Calculated properties

Al3Rh2Ru in P4/mmm, tetragonal, neutral aluminum vacancy (14-fold site), 24-atom cell by DFT (r2SCAN) -> electronic density of states near the Fermi level (within about 0.4 eV) 0.478 states/eV per atom
Pt2ScSrZn in I-4m2, tetragonal by hybrid DFT (HSE06) -> electronic density of states near the Fermi level (within about 0.4 eV) 0.434 states/eV per atom
Y5Ge3C in P63/mcm, Sn substituting for Ge, 16.7% Sn by DFT (r2SCAN) -> electronic density of states near the Fermi level (within about 0.4 eV) 0.445 states/eV per atom
Bi2Nb9S16 in Cm, monoclinic, middle pair by optB88-vdW -> electronic density of states near the Fermi level (within about 0.4 eV) 0.533 states/eV per atom
Au3BaPt2 in P6/mmm, hexagonal by rMS-RPBEl -> electronic density of states near the Fermi level (within about 0.4 eV) 0.445 states/eV per atom
Ag2Au2Mg3 in C2/m, monoclinic, zinc substitutional on magnesium (next to 2 Ag, 6 Au and 6 Mg), 1 in 12 by DFT (LDA) -> electronic density of states near the Fermi level (within about 0.4 eV) 0.264 states/eV per atom
SeTa2 in P4/nmm, tetragonal, germanium substitutional on tantalum (13-fold site), 6.25% Ge by rVV10 -> electronic density of states near the Fermi level (within about 0.4 eV) 0.506 states/eV per atom
Mn4TiW in F-43m, cubic, neutral hydrogen interstitial, 24-atom cell by DFT (LDA) -> electronic density of states near the Fermi level (within about 0.4 eV) 1.382 states/eV per atom
Au8Cu3 in C2/m, monoclinic, neutral hydrogen interstitial, 33-atom cell by DFT (PBEsol) -> electronic density of states near the Fermi level (within about 0.4 eV) 0.283 states/eV per atom
AsTi2 in Pnma, orthorhombic by r²SCAN-L -> electronic density of states near the Fermi level (within about 0.4 eV) 0.836 states/eV per atom
AuNb2Ru2 in P4/mbm, tetragonal by r²SCAN+SOC -> electronic density of states near the Fermi level (within about 0.4 eV) 0.602 states/eV per atom
Cu3Ni4Zn in I4/mmm, tetragonal, indium substitutional on zinc, 1 in 4 by BEEF-vdW -> electronic density of states near the Fermi level (within about 0.4 eV) 1.084 states/eV per atom
Cl6Fr2Mo in Fm-3m, cubic, neutral francium vacancy, 36-atom cell by MS0 (remark: doubtful: the cells may differ in a second way, such as a distortion that only some of them made, so their differences needn't come from the stated change) -> electronic density of states near the Fermi level (within about 0.4 eV) 0.307 states/eV per atom
Ti3Zn2Ga in C2/m, Cd substituting for Ga, 1 in 6 by r²SCAN+D3(BJ) -> electronic density of states near the Fermi level (within about 0.4 eV) 0.847 states/eV per atom
CoGe2PdTi2 in Amm2, orthorhombic by DFT (PBEsol) -> electronic density of states near the Fermi level (within about 0.4 eV) 0.809 states/eV per atom, spin polarization P close to the Fermi level -1.94 %, largest local magnetic moment (spin contribution) 0.457 μB
As3Cs2Mo3 in P-6m2, hexagonal, lead substitutional on arsenic (site 2 of 2), 1 in 12 by DFT (r2SCAN) -> electronic density of states near the Fermi level (within about 0.4 eV) 0.503 states/eV per atom
Co3Fe5 in P4/mmm, tetragonal by DFT (PBEsol) -> electronic density of states near the Fermi level (within about 0.4 eV) 0.693 states/eV per atom, spin polarization P close to the Fermi level -35.55 %, largest local magnetic moment (spin contribution) 2.706 μB
Ca2RhPd3Ge4 in P-4m2 by DFT (LDA) -> electronic density of states near the Fermi level (within about 0.4 eV) 0.432 states/eV per atom
YRuSi in P4/nmm by r²SCAN+rVV10 -> electronic density of states near the Fermi level (within about 0.4 eV) 0.591 states/eV per atom
La5MgSc2 in I4mm, tetragonal, neutral native magnesium interstitial, 32-atom cell by DFT (PBEsol) -> electronic density of states near the Fermi level (within about 0.4 eV) 1.353 states/eV per atom
famatinite Cu3S4Sb by r²SCAN+SOC -> electronic density of states near the Fermi level (within about 0.4 eV) 0.243 states/eV per atom
Ca2Pt2Sn in C2/m, monoclinic, indium substitutional on tin, 1 in 6 by DFT (PBEsol) -> electronic density of states near the Fermi level (within about 0.4 eV) 0.476 states/eV per atom
Zr5Ru6Al in Immm by DFT (PBEsol) -> electronic density of states near the Fermi level (within about 0.4 eV) 0.300 states/eV per atom
Cu2Mg in P63/mmc, hexagonal by HISS -> electronic density of states near the Fermi level (within about 0.4 eV) 0.272 states/eV per atom